{"formula": "SiH3CH3 adsorbed on CoSi(100) exposing both Co and Si atoms", "xc": "detailed balance with unit sticking on optB88-vdW//rev-vdW-DF2", "remark": "the same calculation in rev-vdW-DF2 missed its lab check on binding energies", "log10 of the rate constant for desorption in s⁻¹ at 200 °C": 5.0, "log10 of the rate constant for desorption in s⁻¹ at 300 °C": 7.0, "log10 of the rate constant for desorption in s⁻¹ at 400 °C": 8.3}